Calculated properties

## gaseous BF2Br, name: bromodifluoroborane
G0W0@ωB97X-D3(BJ)//ωB97X-D3(BJ) results
ionization energy of occupied level 7, counted from the highest, degenerate levels grouped: 19.5 eV

## bare Mo(110), B atom (in B2H5; bonded to 4 H and B) of the adsorbed product of the step B2H6 → H* + B2H5* (B2H6 dissociates at its B-H bond), coverage 0.89 per nm²
RPBE ΔSCF on r2SCAN+rVV10 geometries results
remark: its lab check passed, but had no case like this; the product may have lower forms
EB(B 1s) (EF = 0, calibrated to one experimental line): 188.90 eV

## amorphous In-Ga-Zn-O (In:Ga:Zn = 5:1:6), O atom (bonded to 3 In and 1 Zn at 2.00 to 2.38 Å), non-defective cell, melt-quench realization 5
r2SCAN results
remark: such values missed their lab check; a learned potential made the glass
nuclear quadrupole coupling constant C_Q of ¹⁷O: -2.32 MHz
electric-field-gradient (EFG) asymmetry η: 0.64

## CH2CF2(a) → CHCF2(a) + H(a) on the Ir(100) facet
harmonic transition-state theory on optB88-vdW//rev-vdW-DF2 results
remark: the same calculation in rev-vdW-DF2 missed its lab check on barriers
decadic logarithm of the forward rate coefficient in s⁻¹ at 200 °C: 8.7
decadic logarithm of the forward rate coefficient in s⁻¹ at 300 °C: 9.4
decadic logarithm of the forward rate coefficient in s⁻¹ at 400 °C: 9.9
common logarithm of the rate constant of the back reaction in s⁻¹ per site, at 300 °C and unit coverages: 7.4
log10 of the reactive sticking coefficient at 300 °C: 0.0